Simulation summary

| Crystal | Symmetry | experiment | Functional | Remark | Formation energy per atom [eV/atom] |
|---|---|---|---|---|---|
| RuPtPdNi5 intermetallic | P4/mmm | - | PBEsol | - | 0.05 |
| CdSn4S2Te3 | I4/mmm | - | HSE06 | - | -0.28 |
| V2Pd intermetallic | Cmmm | - | BEEF-vdW | - | -0.03 |
| STe2 | Fmm2 | - | RPA@r²SCAN | doubtful: it includes the strain energy of another functional's geometry | 0.19 |
| AlSb (aluminum antimonide) | Cmcm | AlSb (F-43m): formation enthalpy -12.034 kcal/mol (298 K) | r2SCAN | doubtful: it relaxed to a cell whose proportions differ from the given one's by over 8% | 0.00 |
| Ge2S2TeSe | Pmc21 | - | r²SCAN+D3(BJ) | - | -0.16 |
| Pb5HgSe6 | C2/m | - | HSE06 | - | -0.51 |
| BaAg2SiS3Se | P1 | - | r2SCAN | - | -1.04 |